First-principles data

InTeS (space group P2_1/c, monoclinic), (001) surface plane, InTeS termination above InTeS by r²SCAN+rVV10 -> surface energy 0.41 J/m2
Al3Cu2 (space group P-3m1, trigonal), (0001) surface plane, Al termination above Cu by r2SCAN -> surface energy 1.38 J/m2